First-principles data

Formula	Space group	Method	Result
W2Mn5AlB2	P4/mbm, no. 127	DFT-r2SCAN	W 5d partial density of states at the Fermi level per eV per W atom 0.52; Mn 3d partial density of states at the Fermi level per eV per Mn atom 0.70; Al 3p partial density of states at the Fermi level per eV per Al atom 0.14; B 2p partial density of states at the Fermi level per eV per B atom 0.11
LiMgGa2Br5	Cmc21, no. 36	r2SCAN+SOC	spin-splitting energy ΔE (VB) 20 meV; α (VB spin splitting) 0.24 eV Å; spin splitting Δ_CB 20 meV
CaLa2Ga2	P4/mbm, no. 127	DFT-r2SCAN	modulus of rigidity 23.4 GPa; elastic modulus 60.1 GPa; Poisson's ratio (μ) 0.28; density ρ 5.10 g cm⁻³; bulk modulus −V(∂P/∂V) 46.3 GPa; universal anisotropy 1.2
La6AgIn5	Cmmm, no. 65	DFT-r2SCAN	unscreened plasma frequency 2.21 eV; r.m.s. Fermi speed 2.81 ×10⁵ m/s; product of electrical resistivity ρ and carrier mean free path λ 34.9 ×10⁻¹⁶ Ω m²; minimum plasma frequency 2.16 eV; ω_p,max 2.29 eV; ρ_0λ along the best axis 29.6 ×10⁻¹⁶ Ω m²
As2TeSe2	R-3m, no. 166	r2SCAN+rVV10	mean atomic volume 24.6 A^3/atom
La7Ge3	P63mc, no. 186	DFT-r2SCAN	modulus of rigidity 23.1 GPa; elastic modulus 58.8 GPa; Poisson's ratio (μ) 0.27; density ρ 6.14 g cm⁻³; bulk modulus −V(∂P/∂V) 41.3 GPa; universal anisotropy 0.21
EuMo6Se8	R-3	DFT-r2SCAN	max. atomic-sphere spin moment m_s 6.74 Bohr magnetons
Ag2Te3	Immm, no. 71	r2SCAN+rVV10	average Bader volume of Ag 22.2 Å3; average Bader volume of Te 32.2 Å3